Calculated properties

A surface Hf atom (bonded to 6 O, and to Cl of the adsorbate; 1.4 Å below the adsorbate-free surface's top heavy atom) beside reacted HCl (split into Cl (on Hf) and H (on O)) on amorphous HfO2 with 6.7 OH per nm² (coverage 0.84 per nm²) was studied in PBEsol ΔSCF on r2SCAN+rVV10 geometries (remark: its lab check passed, but had no case like this; one small patch, and a learned potential made the glass; other products may be lower; less sure for a transition metal in a compound), where its binding energy offset of the hafnium 4f7/2 photoemission peak from the substrate's own peak equals 0.92 eV.